| formula | system | functional | remark | ⁴⁵Sc quadrupolar coupling constant C$_{Q}$ [MHz] |
|---|---|---|---|---|
| monoclinic ZrO$_{2}$ | H–Sc defect pair ($\mathrm{H_{i}}$–$\mathrm{Sc_{Zr}}$), charge -1, spin 1/2, about C1 symmetry, nucleus: Sc with 7 O at 2.09 to 2.23 Å and 1 H at 2.27 Å, part of the defect, 4.18 Å from the atom with the most spin | PBEsol on HSE06 geometries | not checked against measurements; this charge is never the stable one | 5.89 |